Formula, Symmetry, System, Functional, Remark, Result
Li3NbS4, "P-43m, #215", "Se substitutional on S (SeS), 1 in 16", PBEsol, -, calculated width of the largest electronic gap close to EF 2.718 eV; calculated HOMO-LUMO energy gap ΔEHL 2.718 eV
Ti2Ag, I4/mmm, "Pt substituting for Ag, 1 in 9", LDA, doubtful: it includes the strain energy of another functional's geometry, ΔE_sub -1.65 eV